Simulation summary

DFT (r2SCAN) gives a neutral vacancy on the nickel sublattice (V_Ni) in Rh2NiInC [P4/mmm] (supercell size: 30 atoms) a D(E) averaged from about 0.4 eV below to about 0.4 eV above E_F of 0.466 states/eV per atom.
hybrid DFT (HSE06) gives a phosphorus dopant on a selenium site (P_Se) (4-fold site) in Bi5Se8 [F-43m] (3.12% P doping) (remark: doubtful: the average over energy may be far from the value at the Fermi level itself, and can even change the other way) a D(E) averaged from about 0.4 eV below to about 0.4 eV above E_F of 0.209 states/eV per atom.
DFT (PBEsol) predicts that a neutral gallium-on-aluminum antisite defect (Ga_Al) in Sc2Ga5Al [Pbam] (supercell size: 32 atoms) has a D(E) averaged from about 0.4 eV below to about 0.4 eV above E_F of 0.368 states/eV per atom.
DFT (LDA) gives a neutral vacancy on the calcium sublattice (V_Ca) (next to 6 Ba and 6 Ca) in Ba4Ca5 [I4/mmm] (supercell size: 27 atoms) a D(E) averaged from about 0.4 eV below to about 0.4 eV above E_F of 1.468 states/eV per atom.
vdW-DF predicts that Nb11AsTe4 [Cm] has a D(E) averaged from about 0.4 eV below to about 0.4 eV above E_F of 0.618 states/eV per atom.
DFT (PBEsol) gives a neutral Cu-on-Si antisite in Cu3Si [Pmmn] (32-atom cell) a D(E) averaged from about 0.4 eV below to about 0.4 eV above E_F of 0.282 states/eV per atom.
DFT (r2SCAN) predicts that Pt5SbSi [P4/mmm] has a D(E) averaged from about 0.4 eV below to about 0.4 eV above E_F of 0.412 states/eV per atom.
hybrid DFT (HSE06) gives Pt substituting for Cu in Au2CuSn3 [P21/m] (1 in 4) a D(E) averaged from about 0.4 eV below to about 0.4 eV above E_F of 0.297 states/eV per atom.
r2SCAN+rVV10 predicts that Pd substituting for Ir in MoIr3 [P63/mmc] (1 in 18) has a D(E) averaged from about 0.4 eV below to about 0.4 eV above E_F of 0.629 states/eV per atom.
r2SCAN+rVV10 predicts that a neutral vacancy on the titanium sublattice (V_Ti) (10-fold site) in Ti3Co5 [Pbam] (supercell size: 32 atoms) (remark: doubtful) has a D(E) averaged from about 0.4 eV below to about 0.4 eV above E_F of 0.678 states/eV per atom, an electron spin polarization in an energy window around E_F of -7.23 %, a cell spin magnetic moment of 17.82 μ_B and a maximum atom-resolved spin moment of 2.154 μ_B.
WC predicts that 4H-silver [P6_3/mmc] has a D(E) averaged from about 0.4 eV below to about 0.4 eV above E_F of 0.284 states/eV per atom.
SG4 gives Si substituting for Pd in kotulskite (PdTe) [P63/mmc] (1 in 16) a D(E) averaged from about 0.4 eV below to about 0.4 eV above E_F of 0.540 states/eV per atom.
hybrid DFT (HSE06) gives Zr2VCo3 [R-3m] a D(E) averaged from about 0.4 eV below to about 0.4 eV above E_F of 0.548 states/eV per atom, an arithmetic mean of the Voigt and Reuss shear moduli of 84.53 GPa, a polycrystalline Young's modulus (Hill) of 220.5 GPa, a second-order elastic constant C11 of 344.1 GPa, a second-order elastic constant C12 of 83.50 GPa and a second-order elastic constant C13 of 117.5 GPa.
DFT (PBEsol) predicts that a neutral vacancy on the antimony sublattice (V_Sb) (4-fold site) in MgLaSb2 [P4/nmm] (supercell size: 32 atoms) has a D(E) averaged from about 0.4 eV below to about 0.4 eV above E_F of 0.505 states/eV per atom.
DFT (PBEsol) predicts that an arsenic dopant on a phosphorus site (As_P) in Ti8C3P2N3 [P-3m1] (25% As doping) has a D(E) averaged from about 0.4 eV below to about 0.4 eV above E_F of 0.356 states/eV per atom.
DFT (r2SCAN) predicts that CaPt3Cu2 [P6/mmm] has a D(E) averaged from about 0.4 eV below to about 0.4 eV above E_F of 0.545 states/eV per atom.